Y2AsTe (R-3m), on the lattice of Y2PTe; r2SCAN; phonon-limited in-plane resistivity ρ_ab at room temperature 18.17 μΩ-cm; 300 K lattice-scattering resistivity along c 35.27 μΩ-cm; electron-phonon interaction constant lambda 0.284; electron MFP at room temperature 9.459 nm
face-centered cubic Pt, +2.25% biaxial strain in the (111) plane, other dimensions held; PBEsol; phonon-limited in-plane resistivity ρ_ab at room temperature 10.26 μΩ-cm; 300 K lattice-scattering resistivity along c 9.312 μΩ-cm; electron-phonon interaction constant lambda 0.614; electron MFP at room temperature 4.926 nm [expt.: unstrained Pt (Fm-3m): resistivity = 10 μΩ cm (293 K, wire), resistivity = 10 μΩ cm (293 K), electron–phonon coupling constant = 0.6 (empirical, from tunnelling, Tc and specific heat)]
NiAu3 (I4/mmm); PBEsol; phonon-limited in-plane resistivity ρ_ab at room temperature 2.802 μΩ-cm; 300 K lattice-scattering resistivity along c 2.373 μΩ-cm; electron-phonon interaction constant lambda 0.097; electron MFP at room temperature 35.77 nm
ZrNbWN3 (P-3m1); r2SCAN; phonon-limited in-plane resistivity ρ_ab at room temperature 59.28 μΩ-cm; 300 K lattice-scattering resistivity along c 156.4 μΩ-cm; electron-phonon interaction constant lambda 0.772; electron MFP at room temperature 2.840 nm
TiCd2 (P4/nmm), on the lattice of TiAg2; PBEsol; phonon-limited in-plane resistivity ρ_ab at room temperature 26.69 μΩ-cm; 300 K lattice-scattering resistivity along c 37.19 μΩ-cm; electron-phonon interaction constant lambda 0.785; electron MFP at room temperature 7.259 nm
Pd3MgCu2 (P-3m1), on the lattice of Pd3AgCu2; r2SCAN; phonon-limited in-plane resistivity ρ_ab at room temperature 3.517 μΩ-cm; 300 K lattice-scattering resistivity along c 4.362 μΩ-cm; electron-phonon interaction constant lambda 0.142; electron MFP at room temperature 26.33 nm
Mg6AgSn (P4/mmm), on the lattice of Mg6InSn; PBEsol; phonon-limited in-plane resistivity ρ_ab at room temperature 10.95 μΩ-cm; 300 K lattice-scattering resistivity along c 10.24 μΩ-cm; electron-phonon interaction constant lambda 0.479; electron MFP at room temperature 10.60 nm
V5MoN6 (P-62m); r2SCAN; phonon-limited in-plane resistivity ρ_ab at room temperature 10.96 μΩ-cm; 300 K lattice-scattering resistivity along c 11.53 μΩ-cm; electron-phonon interaction constant lambda 0.080; electron MFP at room temperature 25.92 nm
NbWMo (P3m1); r2SCAN; phonon-limited in-plane resistivity ρ_ab at room temperature 4.366 μΩ-cm; 300 K lattice-scattering resistivity along c 4.259 μΩ-cm; electron-phonon interaction constant lambda 0.234; electron MFP at room temperature 19.62 nm
YCu4Zn2 (I4/mmm); r2SCAN; phonon-limited in-plane resistivity ρ_ab at room temperature 15.08 μΩ-cm; 300 K lattice-scattering resistivity along c 15.84 μΩ-cm; electron-phonon interaction constant lambda 0.424; electron MFP at room temperature 7.518 nm
Ca2Sb (P4/nmm), on the lattice of Y2Sb; PBEsol (remark: doubtful); phonon-limited in-plane resistivity ρ_ab at room temperature 164.0 μΩ-cm; 300 K lattice-scattering resistivity along c 301.5 μΩ-cm; electron-phonon interaction constant lambda 0.780; electron MFP at room temperature 1.601 nm
GaBNSb (P3m1), +3.6% biaxial strain in the (0001) plane, other dimensions held; r2SCAN; phonon-limited in-plane resistivity ρ_ab at room temperature 46.18 μΩ-cm; 300 K lattice-scattering resistivity along c 111.3 μΩ-cm; electron-phonon interaction constant lambda 0.388; electron MFP at room temperature 8.057 nm
HfTiAgCu (P4mm); r2SCAN; phonon-limited in-plane resistivity ρ_ab at room temperature 17.32 μΩ-cm; 300 K lattice-scattering resistivity along c 25.03 μΩ-cm; electron-phonon interaction constant lambda 0.284; electron MFP at room temperature 7.005 nm
Zr4Al3 (P6/mmm); r2SCAN; phonon-limited in-plane resistivity ρ_ab at room temperature 30.58 μΩ-cm; 300 K lattice-scattering resistivity along c 15.31 μΩ-cm; electron-phonon interaction constant lambda 0.301; electron MFP at room temperature 8.092 nm [expt.: resistivity = 105.6 μΩ cm (293 K)]
ZrWGeSi3 (P4mm); r2SCAN; phonon-limited in-plane resistivity ρ_ab at room temperature 16.92 μΩ-cm; 300 K lattice-scattering resistivity along c 34.03 μΩ-cm; electron-phonon interaction constant lambda 0.436; electron MFP at room temperature 10.16 nm
BaNaMg2In2 (P-3m1); r2SCAN; phonon-limited in-plane resistivity ρ_ab at room temperature 35.32 μΩ-cm; 300 K lattice-scattering resistivity along c 111.0 μΩ-cm; electron-phonon interaction constant lambda 0.539; electron MFP at room temperature 4.807 nm